First-principles data

With DFT (PBEsol), we obtain for the (010) facet of In₃AsSb₂ [Imm2] (20.3 Å slab) an ionization energy of 4.6 eV.

Calculations on the (111) facet of Ni (4.1 Å slab) with LDA (VWN) (remark: doubtful: it includes the strain energy of another functional's geometry) yield a surface formation energy of 2.5 J/m^2. Experiment gives Ni (Fm-3m) a mean surface energy of 1.9 J/m².

Calculations on a neutral molybdenum antisite on the tungsten site (site 1 of 2) in WMoSe₂Te₂ [P3m1] (pure-element reservoirs, 36-atom supercell) with rVV10 yield an E_f of -0.5 eV.

With DFT (PBEsol), we obtain for phosphorus replacing boron (site 1 of 2) in ScTaB₄ [Pmmm] (x_P = 6.25%) a unit cell dimension a of 3.117 Å, a cell length b of 3.387 Å, a lattice parameter c of 5.415 Å, a mean distance between the dopant and its 3 nearest neighbours of 1.928 Å and a change in average atomic volume of 3.041 %.

Calculations on a neutral nitrogen vacancy (site 1 of 2) in Ti₄CN₃ [Cmmm] (32-atom supercell) with DFT (PBEsol) yield a mean density of states in a window of roughly ±0.4 eV centred on EF of 0.351 states/eV per atom.

With MACE-MPA-0 (machine-learned potential), we obtain for Ga₂ScAlO₆ [P1] a VRH shear modulus G of 58.95 GPa, an isotropic Young's modulus in the Voigt–Reuss–Hill (VRH) scheme of 155.4 GPa, a maximum phonon frequency at Γ (simulation cell) of 720.8 1/cm, an energy relative to the composition-weighted average of GaAlO₃ and GaScO₃ in their Cm forms of 6.482 meV/atom, a νH of 0.318 and a speed of sound (longitudinal, polycrystalline) of 6.949 km/s.

With r2SCAN+D3(BJ), we obtain for a two-dimensional crystal of InGaSeTe [Cm] (thickness of 2 layers) (remark: doubtful) an ionization energy of 5.4 eV.

Calculations on a neutral potassium vacancy (next to 4 Ag, 4 Se and 1 Te) in K₂Ag₂SeTe [P4mm] (pure-element reservoirs, 24-atom supercell) with PET-MAD-S 1.6 (machine-learned potential) yield an E_f of 2.4 eV.

With DFT (PBEsol), we obtain for the (100) facet of Si₃GeSn₂ [Imm2] (4.1 Å slab, dangling bonds saturated with H) an ionization energy of 4.8 eV.

With DFT (PBEsol), we obtain for PdNi₂ [P-3m1] a bulk modulus K of 210 GPa.

With DFT (PBEsol), we obtain for CrMo₃C₂N₂ [P-3m1] (remark: doubtful) a mean density of states in a window of roughly ±0.2 eV centred on EF of 0.397 states/eV per atom, a VRH shear modulus G of 267.2 GPa, an isotropic Young's modulus in the Voigt–Reuss–Hill (VRH) scheme of 649.1 GPa, a C11 of 675.7 GPa, a C12 of 188.3 GPa and a C13 of 213.9 GPa.

With Stillinger-Weber (force field), we obtain for Cd3ZnTeS3 [R3m] a bulk modulus K of 62 GPa.

Calculations on a neutral vacancy (site 2 of 2) in 9R Li [R-3m] (48-atom supercell) with DFT (LDA) yield a mean density of states in a window of roughly ±0.4 eV centred on EF of 0.473 states/eV per atom.

With vdW-DF-cx, we obtain for a neutral oxygen vacancy in LiAuO [Cmme] (pure-element reservoirs, 24-atom supercell) (remark: doubtful: it includes the strain energy of another functional's geometry) an E_f of 2.2 eV.

With DFT (PBEsol), we obtain for LiCuClBr [P3m1] (remark: doubtful) a directionally averaged hole effective mass (harmonic mean) of 1.152 m₀.

Calculations on a neutral W-on-Mo antisite (next to 6 Se) in WMoS2Se2 [P3m1] (36-atom cell, from the pure elements) with DFT (PBE) (remark: doubtful: it includes the strain energy of another functional's geometry) yield an E_f of 0.2 eV.

Calculations on NiAsO3 [R3m] with DFT (LDA) (remark: doubtful) yield a mean density of states in a window of roughly ±0.4 eV centred on EF of 0.422 states/eV per atom.

With PBE+D3(BJ), we obtain for neutral oxygen in an interstitial position in t-Te (27-atom supercell) a max. displacement of host atoms of 0.417 Å.

With DFT (PBE), we obtain for Pb4SnS5 [R-3m] a computed lowest direct band-gap energy E_dir of 0.273 eV.

Calculations on Sc₃PO₇ [R3m] with DFT (LDA) yield a directionally averaged hole effective mass (harmonic mean) of 2.916 m₀.

With DFT (PBEsol), we obtain for PdTa₂S₄Te₂ [Cm] a mean density of states in a window of roughly ±0.4 eV centred on EF of 0.262 states/eV per atom.

Calculations on the (001) surface of LiScO2 [P41212] (6.6 Å film) with rSCAN yield an electron affinity of 1.4 eV.

With DFT (PBEsol), we obtain for a neutral fluorine vacancy in Cs₂FCl [R-3m] (biaxial ε∥ = -1.2%, (0001) plane in the ordered lattice's basis, cell size 28 atoms) a largest atomic spin magnetic moment of 0.017 μ_B.

With r2SCAN+rVV10, we obtain for ZrCo6Ge6 [P6/mmm] (remark: doubtful: the average over energy may be far from the value at the Fermi level itself, and can even change the other way) a mean density of states in a window of roughly ±0.4 eV centred on EF of 0.559 states/eV per atom.

Calculations on ordered Zr₀.₅Ti₀.₅H [Pm] with SevenNet-l3i5 (machine-learned potential) yield an average volume per atom of 12 Å^3/atom.

With DFT (r2SCAN), we obtain for L12 Au₃Ag a unit cell dimension a of 4.117 Å.

With DFT (r2SCAN), we obtain for the (001) facet of gamma-CuTi-type ZrAg (19.6 Å slab) a computed band gap Eg of 0.0 eV.

Calculations on the (0001) facet of corundum-type In₂O₃ (9.8 Å slab) with PBE+D3 (remark: doubtful: it includes the strain energy of another functional's geometry) yield a surface formation energy of 1.3 J/m^2.

With WC, we obtain for the (0001) facet of Sc₂O₃ [R-3c] (9.6 Å slab) (remark: doubtful: it includes the strain energy of another functional's geometry) a surface formation energy of 1.2 J/m^2.

With WC, we obtain for the (100) surface of TiPtSi2 [Pmn21] (8.1 Å film) a mean density of states in a window of roughly ±0.2 eV centred on EF of 0.477 states/eV per atom.

With DFT (LDA), we obtain for CsRbMg₂Cl₆ [P-6m2] (remark: doubtful: it includes the strain energy of another functional's geometry) a ΔEf of -2.1 eV atom⁻¹.

Calculations on the (10-10) facet of Hf₂ZrCN₂ [P-3m1] (5.6 Å slab) with DFT (r2SCAN) yield a mean density of states in a window of roughly ±0.2 eV centred on EF of 0.428 states/eV per atom.